Simulation summary

1. CaF2-type cobalt disilicide, at 6 GPa: rSCAN near-Fermi-level density of states (DOS, window half-width ≈ 0.2 eV) 0.314 states/eV per atom, Fermi-surface average of vF 7.969 10⁵ m/s
2. rock-salt titanium nitride [Fm3̄m, cubic]: r2SCAN meta-GGA near-Fermi-level density of states (DOS, window half-width ≈ 0.2 eV) 0.409 states/eV per atom, Fermi-surface average of vF 7.298 10⁵ m/s
3. PtNi2 [P2/m], +1.5% biaxial strain in the (001) plane: DFT (PBEsol) near-Fermi-level density of states (DOS, window half-width ≈ 0.2 eV) 1.626 states/eV per atom, spin polarization P close to the Fermi level -61.24 %, highest spin magnetic moment among all atomic sites 0.749 μB, strain energy per atom 7.239 meV per atom, average of the two in-plane principal stresses (tension taken as positive) 6.372 GPa
4. MoNb [Cmmm, orthorhombic], (100) biaxial strain, ε∥ = +3%, ε⊥ = 0: DFT-LDA near-Fermi-level density of states (DOS, window half-width ≈ 0.2 eV) 0.675 states/eV per atom, Fermi-surface average of vF 7.194 10⁵ m/s, strain energy per atom 46.51 meV per atom, average of the two in-plane principal stresses (tension taken as positive) 14.73 GPa